| formula | symmetry | method | B0 [GPa] |
|---|---|---|---|
| CaMgPd6 | P4/mmm | PET-MAD-S 1.6 (machine-learned potential) | 110 |